Ga5N3SeS2 in Pmm2, #25 | r2SCAN meta-GGA | ΔE_mix vs. Pmm2 Ga5N3Se3 and Pmm2 Ga5N3S3: -10.97 meV atom⁻¹
Ga5N3Se2S in Pmm2, #25 | MS2 (remark: doubtful: it includes the strain energy of another functional's geometry) | ΔE_mix vs. Pmm2 Ga5N3Se3 and Pmm2 Ga5N3S3: 13.72 meV atom⁻¹